Calculated properties

1. interstitial O near the interface of amorphous HfO2 on amorphous InGaZn4O7, 1.9 Å into the amorphous HfO2 from interface 1, bonded to 2 Hf + 1 O at charge +2, bonded to 4 Hf at charge -2: TASK (remark: one site in one model; a metastable level in HSE06; the same calculation in HSE06 missed its lab check) transition level above valence band of amorphous InGaZn4O7 (0/-1) 1.25 eV